compound; symmetry; system; method; remark; result
Al3Ga3N4P2; P3m1, #156; As_N defect (site 3 of 4), 1 in 12; HSE; -; mean density of states in a window of roughly ±0.4 eV centred on EF 0.019 states/eV per atom
SrBa2B2O6; R-3m, #166; Y_Sr defect, 1 in 4; r²SCAN; -; "lattice parameter a 5.475 Å; unit-cell edge length c 18.91 Å; doped-site bond distance d_avg, averaged over the 6 nearest neighbours 2.279 Å; per-atom volume change ΔV/V0 -0.933 %"
ZrTi3N2; Amm2; (010) surface, 6.9 Å film; r²SCAN; -; work function 3.60 eV
ordered Hf0.25Ti0.75N; I4/mmm, #139; B_N defect (next to 1 Hf and 5 Ti), 1 in 16; r²SCAN; -; mean density of states in a window of roughly ±0.4 eV centred on EF 0.388 states/eV per atom
InZn2AuLa; I-4m2, #119; Pb_In defect, 1 in 5; HSE; -; mean density of states in a window of roughly ±0.4 eV centred on EF 0.497 states/eV per atom
Cd2NaCsSb2; P-3m1, #164; -; MACE-MPA-0 (machine-learned potential); -; bulk elastic modulus 24 GPa
CuNi2Ru2; I4/mmm, #139; (110) facet, 3.7 Å film; GGA-PBEsol; -; specific surface energy 2.76 J m⁻²
Ga8Pt6Ge; R-3, #148; (10-11) facet, 11.8 Å film; PET-OMAD-S (machine-learned potential); -; specific surface energy 1.24 J m⁻²
AgAuZr2; I4/mmm, #139; (100) facet, 10.6 Å film; r²SCAN; -; mean density of states in a window of roughly ±0.2 eV centred on EF 1.194 states/eV per atom
A15 Nb3Sn; Pm-3n; Be substituting for Sn, 1 in 8; LDA; doubtful: it includes the strain energy of another functional's geometry; energy of substitution 1.66 eV
TaSr3NaO6; R-3c, #167; neutral Ta_Na defect, 44-atom cell, from the pure elements; MACE-MPA-0 (machine-learned potential); -; defect formation energy 3.65 eV
Al6NiRu5; P4/mmm, #123; Fe_Ru defect (site 3 of 3), 1 in 20; r²SCAN; doubtful; total spin moment ms of the cell 2.853 μB
ordered CdSe0.625Te0.375; Pm, #6; -; r²SCAN; -; "lattice parameter a 7.267 Å; lattice parameter b 4.449 Å; unit-cell edge length c 15.41 Å"
ordered Zr0.75Ti0.25Ni2; Immm, #71; -; PET-OMat-S (machine-learned potential); doubtful: the cell and its end members may not have kept one structure; ΔE_mix vs. I4/mmm TiNi2 and I4/mmm ZrNi2 9.762 meV/atom
MoTi4HfSi4; P4/m, #83; -; SCAN; doubtful: it includes the strain energy of another functional's geometry; E_f -0.74 eV atom⁻¹
CoTiGe; -; (10-10) film, about 10 Å thick (on the ordered crystal's own axes), with Pd for the outermost Co; LDA; -; work function 5.06 eV